Computed values

crystal; case; theory; remark; ¹⁷O NMR quadrupolar coupling parameter C_Q [MHz]
amorphous InGaZnO4 (cooled at 3 K/ps); "O atom (bonded to 1 In, 1 Ga and 1 Zn; 2.83 Å from the defect) at an O vacancy holding one H (charge -1; as H on metal; the missing O was bonded to 1 Ga and 2 Zn; nearest metals Ga at 1.8 Å, Zn at 2.0 Å, Zn at 2.7 Å, Ga at 3.0 Å and Ga at 3.3 Å)"; HSE06 on r²SCAN geometries; "such values missed their lab check; a learned potential made the glass; metals trap two of the electrons, and in HSE06 such forms are almost never as stable as charge +1; includes a lasting rearrangement of the glass"; 4.87